Simulation summary

Formula & Symmetry & Theory & ΔH$_f$ [eV atom⁻¹] \\
\hline
orthorhombic Ni$_2$ZnGa & Pmm2 & r²SCAN & -0.24 \\